Task: estimate the r2SCAN+rVV10 result for P63/mmc C (0001) on R-3c Ga2O3 (0001) (remark: this method failed a lab check: work of separation).
Answer: work of separation 0.483 J/m²

Task: estimate the HSE06 + SOC result for the Ge/Sn0.09375Si0.90625 heterojunction grown on Si(110).
Answer: electron barrier from the first layer into the second -0.282 eV, hole barrier from the first layer into the second 0.659 eV, calculated first layer's gap 0.173 eV and calculated second layer's gap 0.550 eV

Q: What does r2SCAN+rVV10 give for I-42d MgGeP2 (110) on I-42d CuGaSe2 (110)?
A: The work of separation is 1.52 J/m², the shortest distance across is 2.22 Å and the interface dipole is -0.181 eV.

Q: What does r2SCAN+rVV10 with HSE06 band edges give for the R-3m KNdS2 (10-14)/I4/mmm Ca4P2O (101) heterojunction, lattice match 2 (remark: 4f levels left out)?
A: The valence offset (film less substrate) is -1.80 eV and the conduction offset (film less substrate) is -0.766 eV.